At the HSE06 level, C replacing O in baddeleyite-type hafnium(IV) oxide (O site with 3 Hf ligands, mean bond length 2.08 Å, net spin moment 1 μB when the charge is +5 and 0 μB when it is +4) (remark: it has rearranged away from the named sites; one charge is never the lowest (negative U); one vibration describes it poorly; the host also self-traps holes; such barriers missed their lab check, and real ones can be far lower) shows a hole capture barrier E_b (classical, CCD, initial charge state q = +4) of 0.71 eV.

At the HSE06 level, As replacing Ga in α-gallium mononitride (total magnetic moment 1 μB for q = +1 and 0 μB for q = 0) (remark: one charge is never the lowest (negative U); one vibration describes it poorly; such barriers missed their lab check, and real ones can be far lower) shows a classical barrier for electron capture at charge state +1 (configuration-coordinate diagram) of 0.02 eV, a ΔE_b for e⁻ capture (Marcus), initial charge state +1 of 0.03 eV and a Marcus barrier for hole capture in charge state 0 of 0.35 eV.

At the HISS level, Ag replacing Ga in monoclinic gallium sesquioxide (Ga site with 6 O ligands, mean bond length 2.00 Å, net spin moment 1 μB when the charge is -1 and 0 μB when it is -2) (remark: such barriers missed their lab check, and real ones can be far lower) shows a classical barrier for electron capture at charge state -1 (configuration-coordinate diagram) of 0.00 eV and a ΔE_b for e⁻ capture (Marcus), initial charge state -1 of 0.00 eV.

At the HISS level, an interstitial O atom in beta-trisilicon tetranitride (P6_3/m) (total magnetic moment 0 μB for q = 0 and 1 μB for q = -1) (remark: a lower electronic state was found; one charge is never the lowest (negative U); from an extrapolated curve; such barriers missed their lab check, and real ones can be far lower) shows a classical barrier for electron capture at charge state 0 (configuration-coordinate diagram) of 0.05 eV, a ΔE_b for e⁻ capture (Marcus), initial charge state 0 of 0.00 eV and a Marcus barrier for hole capture in charge state -1 of 0.04 eV.

At the HSE06 level, Hg replacing Ga in indium gallium zinc oxide (P2/m) (cation-ordered cell, M = 0 μB at charge +1, M = 1 μB at charge 0) (remark: such barriers missed their lab check, and real ones can be far lower) shows a classical barrier for electron capture at charge state +1 (configuration-coordinate diagram) of 0.86 eV, a ΔE_b for e⁻ capture (Marcus), initial charge state +1 of 1.16 eV, a hole capture barrier E_b (classical, CCD, initial charge state q = 0) of 0.03 eV and a Marcus barrier for hole capture in charge state 0 of 0.04 eV.

According to HISS, P on Si's site next to interstitial H in 4H-SiC (P63mc) (on the hexagonal site of Si, net spin 1 μB at charge +1 and 0 μB at charge 0, in a metastable form at charge +1) (remark: one charge is never the lowest (negative U); such barriers missed their lab check, and real ones can be far lower) has a classical barrier for electron capture at charge state +1 (configuration-coordinate diagram) of 1.90 eV, a ΔE_b for e⁻ capture (Marcus), initial charge state +1 of 0.92 eV, a hole capture barrier E_b (classical, CCD, initial charge state q = 0) of 0.00 eV and a Marcus barrier for hole capture in charge state 0 of 0.00 eV.

At the r2SCAN level, Si on N's site in wurtzite AlN (P63mc) (net spin 1 μB at charge 0 and 0 μB at charge -1) (remark: such barriers missed their lab check, and real ones can be far lower) shows a classical barrier for electron capture at charge state 0 (configuration-coordinate diagram) of 1.18 eV, a ΔE_b for e⁻ capture (Marcus), initial charge state 0 of 1.17 eV and a Marcus barrier for hole capture in charge state -1 of 1.14 eV.

According to HSE06, Co replacing Si in zincblende SiGe (ordered-alloy cell, N↑ − N↓ equivalent to 2 μB with defect charge -1 and 3 μB with defect charge -2) (remark: such barriers missed their lab check, and real ones can be far lower) has a classical barrier for electron capture at charge state -1 (configuration-coordinate diagram) of 0.43 eV and a ΔE_b for e⁻ capture (Marcus), initial charge state -1 of 0.51 eV.

At the r2SCAN level, the Te–vacancy pair (Te_Si–V_Si) in c-elemental silicon (total magnetic moment 1 μB for q = +1 and 2 μB for q = 0) (remark: the spin is unsure; the carrier changes its orbital on the way; from an extrapolated curve; such barriers missed their lab check, and real ones can be far lower) shows a classical barrier for electron capture at charge state +1 (configuration-coordinate diagram) of 0.16 eV and a hole capture barrier E_b (classical, CCD, initial charge state q = 0) of 0.04 eV.

According to r2SCAN, the O self-interstitial in α-quartz silicon(IV) oxide (net magnetization 1 μB (q = -1), 0 μB (q = -2), metastable geometry for q = -2) (remark: the carrier changes its orbital on the way; such barriers missed their lab check, and real ones can be far lower) has a classical barrier for electron capture at charge state -1 (configuration-coordinate diagram) of 0.04 eV and a ΔE_b for e⁻ capture (Marcus), initial charge state -1 of 0.08 eV.

According to HSE06, Os on Al's site in alpha-Al2O3 (R-3c) (net spin 2 μB at charge +1 and 1 μB at charge 0) (remark: from an extrapolated curve; such barriers missed their lab check, and real ones can be far lower) has a hole capture barrier E_b (classical, CCD, initial charge state q = 0) of 1.53 eV.

At the HISS level, Fe replacing In in bixbyite diindium trioxide (In site with 6 O ligands, mean bond length 2.19 Å, net spin moment 4 μB when the charge is +1 and 5 μB when it is 0) (remark: such barriers missed their lab check, and real ones can be far lower) shows a classical barrier for electron capture at charge state +1 (configuration-coordinate diagram) of 0.35 eV and a ΔE_b for e⁻ capture (Marcus), initial charge state +1 of 0.73 eV.